Calculated properties

crystal & space group & system & theory & remark & result \\
\hline
cubic ZnSe & - & In replacing Zn complexed with N replacing Se, 0 charge state, C_3v configuration & RPBE at r2SCAN's lattice & - & mean distance from N to 3 Zn neighbours (for the defect's N, 64-site cell, one k-point) 2.003 Å \\
IrO2 & P42/mnm & Si migration by the vacancy mechanism, on Ir's site, paired with a vacancy of Ir & optB86b-vdW on r2SCAN geometries & the same calculation in r2SCAN missed its lab check & activation energy of diffusion at a fixed vacancy concentration 4.00 eV \\
α-cristobalite SiO2(101) with 4.9 single silanols per nm² & - & band of the symmetric C-H stretch of CH3 bonded to Hf (one mode per cell) at the reacting site after the step O-H* + Hf(MeCp)2Me(OMe) → O-Hf(MeCp)2Me* + MeOH, 1.6 nm² cell & r2SCAN+rVV10 & such values missed their lab check in r2SCAN+rVV10; the product may have lower forms & harmonic wavenumber 2972 cm-1; anharmonic wavenumber (Morse estimate) 2842 cm-1; harmonic wavenumber with D in place of H 2128 cm-1 \\
the gas-phase protolysis Ga(C2H5)3 + CH3SH → Ga(C2H5)2(CH3S) + C2H6 & - & - & PBE0-D3(BJ)//ωB97X-D3(BJ) & - & reaction enthalpy at 298 K -119.2 kJ/mol \\
wurtzite GaN & P6$_{3}$mc & Al replacing Ga complexed with a native N interstitial, charge +2, C1 symmetry, local vibrational mode: the 6th highest of 8, mostly of atoms other than the defect's N and Al, in a phonon gap & r2SCAN & - & share of the mode's kinetic energy (on an N 1.18 Å from the defect's N) 0.82 \\
Ti/C co-substituted zinc-blende AlN with cation-site Ti and anion-site C fractions of 8.33% and 8.33% respectively & - & zero stress, one Al$_{44}$Ti$_{4}$C$_{4}$N$_{44}$ special quasirandom structure (SQS) & HSE06 on r2SCAN+rVV10 geometries & not checked against measurements & highest filled level relative to the wurtzite phase's (aligned at the anions) -0.29 eV; lowest empty level relative to the wurtzite phase's (aligned at the anions) -0.89 eV \\
amorphous In-Ga-O with In:Ga = 1:1 & - & In atom (with a share of the trapped electrons; neighbours O at 2.08, 2.11 and 2.27 Å; nearest metal Ga at 2.65 Å; 1.47 Å from the defect) at an O vacancy with one H 3.3 Å away (charge -1; as H on metal; the missing O was bonded to 1 In and 2 Ga; the metals nearest to the vacant site are In at 1.5 Å, Ga at 1.7 Å, Ga at 2.7 Å, Ga at 3.5 Å and In at 3.7 Å) & LAK ΔSCF on r2SCAN geometries & not checked against measurements; a learned potential made the glass; metals trap two of the electrons, and in HSE06 such forms are almost never as stable as charge +1; without the cell's charged background, about 0.2 eV higher per unit of positive charge & core-level In 3d binding-energy shift (relative to its element's mean in the defect-free film) -0.29 eV \\
diamond cubic Si & Fd$\bar{3}$m & substitutional As dopant complexed with a substitutional As dopant, M$_{tot}$ = 0 μ_B at q = +2, M$_{tot}$ = 1 μ_B at q = +1 & HISS & the pair isn't bound at some charges; such values missed their lab check & vertical emission energy if radiative (electron capture at charge +2) 0.44 eV; vertical photoionization energy (electron release from charge +1) 0.96 eV; vertical emission energy if radiative (hole capture at charge +1) 0.46 eV; vertical photoionization energy (hole release from charge +2) 0.97 eV \\
SiH$_{3}$Cl on Si-terminated C54 TiSi$_{2}$(111) with preadsorbed CH$_{3}$CH(CH$_{3}$)O (4.4 nm⁻²) & - & A = 1.36 nm² & RPBE//rev-vdW-DF2 & the same calculation in rev-vdW-DF2 missed its lab check on clean surfaces; the surface itself rearranges; the layer rearranges into a lower form than its reference; an adsorbed state may be short-lived; a pose with a barely broken bond is lower; the search may have missed a lower arrangement of the layer & change in adsorption energy from the clean surface (positive if weaker) -0.05 eV \\
GaAl3P4 & P-43m & As on Ga's site, an ordered alloy, with the pure elements as reservoirs & rev-vdW-DF2 with HSE06 band edges & not checked against measurements & formation energy with Fermi level in mid gap 2.24 eV; most stable charge with Fermi level in mid gap 1 e \\
monoclinic ZrO2 & P21/c & C on O's site next to Ge on Zr's site, charge -1, spin 1/2, on the O site with 4 Zr at a mean 2.21 Å, about C1 symmetry, nucleus: Zr with 6 O at 2.05 to 2.30 Å and 1 C at 2.37 Å, 2.37 Å from the atom with the most spin & HSE06 & this charge is never the stable one; the isotropic part is numerically unsure by about 3 MHz; the isotropic part lacks core polarization & isotropic ⁹¹Zr hyperfine coupling a -64.4 MHz \\
a-InGaZnO (In:Ga:Zn = 2:1:1) & - & Zn atom (neighbours O at 1.90, 1.97 and 2.02 Å; H at 1.64 Å; nearest metal Zn at 2.72 Å; 1.64 Å from the defect) at an O vacancy with one H 2.3 Å away (charge -1; as H on metal; the missing O was bonded to 1 In, 1 Ga and 1 Zn; the metals nearest to the vacant site are Ga at 1.6 Å, In at 1.8 Å, Zn at 2.6 Å, Zn at 2.9 Å and Ga at 3.4 Å) & r2SCAN & such values missed their lab check; a learned potential made the glass; metals trap two of the electrons, and in HSE06 such forms are almost never as stable as charge +1; the sign means little, as η is near 1 & quadrupole coupling C_Q of ⁶⁷Zn -19.2 MHz; field-gradient asymmetry η 0.87 \\
pre-reaction complex of the gas-phase protolysis Al(C$_{2}$H$_{5}$)(OH)$_{2}$ + H$_{2}$O → Al(OH)$_{3}$ + C$_{2}$H$_{6}$ & - & 2S+1 = 1 & PBE0-D3(BJ)//ωB97X-D3(BJ) & not checked against measurements & enthalpy at 298 K relative to the separated reactants -77.6 kJ/mol \\
C migration in bulk Ru & - & - & RPBE & the same calculation in r2SCAN missed its lab check & activation energy including any defect formation 1.39 eV \\
cubic Y$_{2}$O$_{3}$ & - & Hf replacing Y, charge 0, spin 1/2, on the Y site with 6 O at a mean 2.28 Å, about C1 symmetry, nucleus: O with 1 Hf at 2.06 Å and 3 Y at 2.30 to 2.37 Å, 2.37 Å from the atom with the most spin & PBEsol on HSE06 geometries & - & isotropic ¹⁷O hyperfine coupling a -15.1 MHz; axial ¹⁷O hyperfine coupling b (A∥ = a + 2b) -2.24 MHz; quadrupole coupling eQVzz/h of ¹⁷O -0.96 MHz; net spin on the atom (in its Voronoi cell) 0.052 electrons \\
the reaction PtF6(g) + 6 CH3CH2I(g) + 3 H2(g) → Pt(s) + 6 C2H4(g) + 6 HF(g) + 6 HI(g) & - & - & RPBE//rev-vdW-DF2 & this method missed its lab check, putting depositions too far uphill & electronic reaction energy -2.80 eV; reaction free energy with each gas at 1 bar (200 °C) -8.89 eV; reaction free energy with each gas at 1 bar (300 °C) -10.03 eV; reaction free energy with each gas at 1 bar (400 °C) -11.16 eV \\
amorphous-phase Ru$_{45}$Ta$_{30}$N$_{25}$ & - & melt-quench model & LDA on PBEsol geometries & a learned potential made the glass & density of states at the Fermi level 0.63 states/(eV atom) \\
otherwise adsorbate-free InAs(110) surface & - & reaction PH2* → PH* + H* (decomposition of an adsorbed fragment; the group's H moves to a surface As atom that is three or more bonds from its site) at two bonded surface atoms (In-PH2 and As-H), surface supercell of 1.57 nm² & transition-state theory on r2SCAN+rVV10 & this method missed its lab check on barriers; the surface rearranged as it relaxed & log10 of the rate constant of crossing the barrier in s⁻¹ (400 °C) 1.0; log10 of the rate constant of crossing the barrier in s⁻¹ (550 °C) 2.9; log10 of the rate constant of crossing the barrier in s⁻¹ (700 °C) 4.2 \\
amorphous In-Ga-O with In:Ga = 2:1 & - & O atom (bonded to 2 In and 2 Ga; 2.29 Å from the defect) at an O vacancy (charge +2; the missing O was bonded to 1 In and 2 Ga; nearest metals Ga at 2.1 Å, In at 2.2 Å, Ga at 2.6 Å, Ga at 2.8 Å and In at 3.6 Å) & r2SCAN & such values missed their lab check; a learned potential made the glass; includes a lasting rearrangement of the glass & quadrupole coupling C_Q of ¹⁷O -2.95 MHz; field-gradient asymmetry η 0.44 \\
the gas-phase abstraction Rh(C2H4)2(acac) + Br → Rh(CH3C(O)CHC(CH2)O)(C2H4)2 + HBr & - & acac: acetylacetonate & ωB97X-D3(BJ) & - & Hirshfeld charge on the Rh in the first product 0.36 e; Br-H distance (new bond in the second product) 1.42 Å; Br-H Mayer bond order (new bond in the second product) 0.99; Hirshfeld charge on the Br in the second product -0.10 e \\
cristobalite-like GeSe$_{2}$ & I$\bar{4}$2d & Rh replacing Ge & DD-RSH-CAM & - & distance from the Rh atom to its nearest neighbour, Se (charge -3) 2.38 Å; displacement of the Rh atom from the lattice site (charge -3) 0.59 Å \\
Si-N bond breaking by H$_{3}$PO$_{4}$ + H$_{3}$O⁺ (aqueous, SiO_xN_y cluster model Si(OSiH$_{3}$)(NH$_{2}$)$_{2}$-NHSiH$_{3}$) & - & 3 more waters included explicitly, 1 mol dm⁻³ etchant with its components already associated, proceeds associatively & ωB97M-V/C-PCM//B3LYP-D4 & this method missed its lab check; the change with temperature is unreliable; probably overstates the barrier, as another protonated group would leave first; ωB97M-V's Si-N barriers are far below those from measured etch rates & log10 of the Eyring rate per bond in s⁻¹ (80 °C, 1 mol/L of preassociated etchant) 5.7; log10 of the Eyring rate per bond in s⁻¹ (160 °C, 1 mol/L of preassociated etchant) 6.9 \\
the reaction HfNF3* → HfF3* + N* on Hf/N-terminated HfN(100) & - & - & harmonic transition-state theory on RPBE//rev-vdW-DF2 & the saddle has no imaginary mode on a rigid slab & log10 of the forward rate constant in s⁻¹ (200 °C) -18.0; log10 of the forward rate constant in s⁻¹ (300 °C) -12.5; log10 of the forward rate constant in s⁻¹ (400 °C) -8.6; log10 of the backward rate constant in s⁻¹ (300 °C, per site at unit coverages) 7.7 \\
short-circuited Ru(0001)/Pca2_1-Hf$_{0.5}$Zr$_{0.5}$O$_{2}$(111)/Ru(0001) heterostructure & - & 6 cation planes thick, ordered alloy, hcp Ru strained to fit the film, abrupt single-domain model, polarization counted from cubic fluorite, with Sn in place of all the outermost cations at its top interface, polarized away from the top interface, at the interface that the polarization points away from & r2SCAN+rVV10 & not checked against measurements; the film became distorted at an interface; the film reconstructed here & distance from the film's outermost cations to the electrode's first plane 2.86 Å; buckling of the electrode's first plane 0.21 Å; Bader charge of the nearer half of the electrode 3.36 e/nm²; mean Bader charge of the film's outermost O -1.16 e; greatest height of the film's O beyond its outermost cations 1.69 Å \\
monoclinic HfO$_{2}$($\bar{1}$11) bearing 2.3 terminal OH and 2.3 bridging OH per nm² (hydroxylated) & - & reaction O-H* + GaMe3 → O-GaMe2* + CH4 (first ligand exchange), simulation cell of area 1.31 nm² & transition-state theory on r2SCAN+rVV10 & this method missed its lab check on barriers; other bonds change too & log10 of the rate of crossing the barrier in s⁻¹ (from the gas at 1 Torr, per free site, 400 °C) 4.6; log10 of the rate constant of crossing the barrier in s⁻¹ (from the adsorbed state, 100 °C) 4.7; log10 of the rate constant of crossing the barrier in s⁻¹ (from the adsorbed state, 200 °C) 6.7; log10 of the rate constant of crossing the barrier in s⁻¹ (from the adsorbed state, 300 °C) 7.9; log10 of the rate constant of crossing the barrier in s⁻¹ (from the adsorbed state, 400 °C) 8.8 \\
R3m InGaZnO$_{4}$ with 11.1% of the Ga atoms replaced by Re (1.4×10²¹ cm⁻³) & - & crystalline, Ga and Zn in distinct layers, ordered neutral dopants, lattice constants fixed at pristine r2SCAN values, dopant site symmetry m, SOC neglected & TASK on r2SCAN geometries & not checked against measurements; another form is close in energy, and other methods may prefer it; other states lie between the host-like edges & calculated gap between the doped cell's filled and empty bands (at the sampled k-points) 1.224 eV \\
an O vacancy near the interface of orthorhombic Hf0.5Zr0.5O2(100) on amorphous Al2O3 & - & 0.8 Å into the orthorhombic Hf0.5Zr0.5O2 from interface 1, total charge +1, reaction: H in the O vacancy → the vacancy + H on a nearby anion & r2SCAN + harmonic transition-state theory & one path at one site in one model; a higher saddle may be missing; the products have a lower arrangement; only H's modes are counted; no tunnelling; not checked against measurements & kinetic isotope effect on the reverse rate, hydrogen over deuterium (at 125 °C) 1.2; kinetic isotope effect on the reverse rate, hydrogen over deuterium (at 400 °C) 1.2 \\
gaseous Si(NMe2)3(OiPr) & - & name: tris(dimethylamino)(isopropoxy)silane & binary-encounter-Bethe (BEB) theory on G0W0 levels//ωB97X-D3(BJ) & this method missed its lab check & peak total electron-impact ionization cross section 39.8 Å² \\
CF$_{2}$C(O)O on O-precovered Ir(111) (5.8 O/nm²) & - & A = 1.03 nm² & r2SCAN+rVV10//rev-vdW-DF2 & the same calculation in rev-vdW-DF2 missed its lab check on clean surfaces & formation energy (against H2O(g), CH4(g), HF(g) and H2(g)) 4.31 eV; change in adsorption energy from the clean surface (positive if weaker) 0.30 eV \\
cubic FeAl & Pm$\bar{3}$m & tensile loading in the [100] direction, uniaxial stress state & r2SCAN & a lower, probably false magnetic state was set aside; run without spin, though a magnetic state lies lower at the highest stress; past the first instability in r2SCAN & shortest Fe-Fe distance (among the unstrained crystal's neighbours, at the highest stress) 2.7 Å; longest Fe-Fe distance (among the unstrained crystal's neighbours, at the highest stress) 3.34 Å; shortest Al-Al distance (among the unstrained crystal's neighbours, at the highest stress) 2.7 Å; longest Al-Al distance (among the unstrained crystal's neighbours, at the highest stress) 3.34 Å; shortest Fe-Al distance (among the unstrained crystal's neighbours, at the highest stress) 2.54 Å; longest Fe-Al distance (among the unstrained crystal's neighbours, at the highest stress) 2.54 Å \\
rutile SnO2 & P42/mnm & Ag on Sn's site, charge -1, spin 1, about D2h symmetry, nucleus: O with 3 Sn at 2.04 to 2.08 Å, 4.69 Å from the atom with the most spin, mean of 2 alike & HSE06 & - & net p spin on the atom (in its PAW sphere) 0.013 electrons \\
β-Si$_{3}$N$_{4}$(0001) (NH$_{2}$: 6.0 nm⁻², NH: 6.0 nm⁻²) & - & etch step (*N)2(*NH)SiF + HCl(g) + NH3(g) → (*N)2SiClF···*NH2 + NH3(g) (HCl adding across the Si-N back bond (to *NH), with NH3 as the proton's relay), in-plane cell area of 1.50 nm² & transition-state theory on HSE06-D3(BJ)//r2SCAN+rVV10 with a CCSD(T) cluster correction & r2SCAN+rVV10 missed its lab check on barriers; a higher saddle may lie on the way; a proton is already shared or passed in the adsorbed state; the saddle covers only a later part of the step & log10 of the rate constant of crossing the barrier in s⁻¹ (from the adsorbed state, 25 °C) -37.2; log10 of the rate constant of crossing the barrier in s⁻¹ (from the adsorbed state, 250 °C) -15.9; log10 of the rate constant of crossing the barrier in s⁻¹ (from the adsorbed state, 600 °C) -4.5 \\